DFT results

Within r2SCAN+rVV10, a surface O atom (bonded to 3 In, and to Hf of the adsorbate; 0.6 Å below the adsorbate-free surface's top heavy atom) beside the adsorbed product of the step O-H* + Hf(NEtMe)4 → O-Hf(NEtMe)3* + HNEtMe on bixbyite (Ia-3) In₂O₃ with a hydroxylated (111) face carrying bridging OH at an areal density of 3.4 nm⁻² (coverage 0.56 per nm²) (remark: the product may have lower forms) is found to have a shortest O–In bond of 2.10 Å, a largest bond length d(O–In) of 2.33 Å and an oxygen–hafnium bond distance to the adsorbate of 2.24 Å.